Calculated properties

Crystal & Space group & Theory & Result \\
\hline
Ni₄Li₃KF₁₂ & #204 & r2SCAN+U & formation energy -2.64 eV/atom \\
Y₄GeSbSe₂ & #10 & r2SCAN+rVV10 & field gradient Vzz (Ge) 0.95 ×10²¹ V/m²; field gradient's asymmetry (Ge) 0.52; quadrupole coupling size (Ge) 4.50 MHz; highest NQR line (Ge) 0.734 MHz; field gradient Vzz (Sb) 2.27 ×10²¹ V/m²; field gradient's asymmetry (Sb) 0.59 \\
Ga₄InMg & #216 & DFT-r2SCAN & formation energy 0.06 eV/atom \\
RhNiTi₄ & #123 & DFT-r2SCAN & formation energy -0.47 eV/atom \\